Calculated properties

Calculations on R-3m Bi(01-12) on C2/c SrSiO3(10-1) with r2SCAN+rVV10 (remark: this method failed a lab check: work of separation) yield an ideal work of separation of 0.35 J/m².
With r2SCAN+rVV10, we obtain for the interface between Cu(001) and IrO₂(101) (rutile type) an ideal work of separation of 2.41 J/m², an adhesion energy W_ad (capped at twice the metal's surface energy) of 2.41 J/m², a contact angle of 79 ° and an interface spacing of 1.53 Å.